Q: What does r²SCAN give for Fe<sub>3</sub>Ga<sub>5</sub>O<sub>12</sub> (No. 187)?
A: The volume is 10.4 Å³ per atom.

Q: What does r²SCAN give for Ba<sub>2</sub>Se<sub>5</sub>V<sub>2</sub> (No. 2)?
A: The volume is 27.8 Å³ per atom.

Q: What does r2SCAN+U give for BiFe<sub>12</sub>O<sub>19</sub> (No. 40)?
A: The volume is 11.0 Å³ per atom.

Q: What does r²SCAN give for CCu<sub>2</sub>ScW (No. 143)?
A: The volume is 13.2 Å³ per atom.

Task: estimate the r²SCAN result for Nb6Mn6GeSi5 (P-62m).
Answer: volume 14.6 Å³ per atom

Task: estimate the r²SCAN result for AlFe<sub>2</sub>MnO<sub>12</sub>Y<sub>4</sub> (No. 14).
Answer: volume 11.0 Å³ per atom

Task: estimate the r²SCAN result for B<sub>2</sub>CMo<sub>3</sub> (No. 65).
Answer: volume 10.4 Å³ per atom

Task: estimate the r²SCAN result for K<sub>8</sub>O<sub>9</sub>Pb<sub>2</sub> (No. 1).
Answer: volume 20.8 Å³ per atom

Q: What does r²SCAN give for Ni<sub>4</sub>SiSr (No. 65)?
A: The volume is 14.2 Å³ per atom.

Task: estimate the r²SCAN result for FLiMnMoO<sub>4</sub> (No. 9).
Answer: volume 13.7 Å³ per atom

Q: What does r2SCAN+rVV10 give for BeMgS<sub>2</sub> (No. 156)?
A: The volume is 16.7 Å³ per atom.

Task: estimate the r²SCAN result for In<sub>2</sub>N<sub>4</sub>SiZn (No. 82).
Answer: volume 12.7 Å³ per atom